According to r²SCAN+U+rVV10, monoclinic Bi2MnBr8 [C2/m] has a magnetization of 0.18 T.
According to DFT-r2SCAN, Mg3Pt12Zn [P4/mmm] has a hyperbolic bandwidth of 0.00 eV and a mean interband ε″ (800–2500 nm) of 35.
According to DFT-r2SCAN, tetragonal PdCu4Al2 [I4/mmm] has a mean atomic volume of 12.6 Å³/atom.
According to DFT-r2SCAN, tetragonal ThZrGe2O8 [I-4m2] has a mean atomic volume of 13.1 Å³/atom.